Computed values

Fe_1 on W(100) / r²SCAN+rVV10 (remark: the slab's magnetism may be an artefact) / minimum adatom–W distance at the TS of the lowest-barrier hop: 2.42 angstrom / transition-state height above the clean surface's topmost atom, for the lowest-barrier hop: 1.50 angstrom / net Bader charge at the saddle point of the lowest-energy hopping path: 0.02 e / absolute Hirshfeld spin moment of the adatom at the saddle point of the easiest hop: 3.11 μB